Calculated properties

Within PBEsol, TiGeSi(010) (P2_1/c, #14) (4.9 Å film) is found to have an electron work function of 4.0 eV.
Measurements on MoSi2 (I4/mmm) find a work function of 4.73 eV. The (0001) surface of beta-MoSi2 (P6222) (4.4 Å film) was studied in revPBE, where its electron work function equals 4.1 eV.
Within r²SCAN, LuRuB4(010) (Pbam, #55) (5.7 Å film) is found to have an electron work function of 4.4 eV.
MnBi(10-10) (P6_3/mmc, #194) (14.9 Å film) was studied in PBE, where its electron work function equals 4.3 eV.
Within PBEsol, FeRu(001) (Fd-3m, #227) (7.3 Å film) (remark: not the ground state) is found to have an electron work function of 4.8 eV.
Within PBEsol, the (100) surface of alpha-ZrSi (Pnma) (6.9 Å film) is found to have an electron work function of 2.8 eV.
Within PBE, SrLaBi(100) (I4/mmm, #139) (7.3 Å film) is found to have an electron work function of 2.8 eV.
Experimentally, Cd (P63/mmc) has a work function of 4 eV (photoelectric). The (10-10) surface of hcp Cd (P63/mmc) (10.2 Å film) was studied in r2SCAN+rVV10, where its electron work function equals 4.3 eV.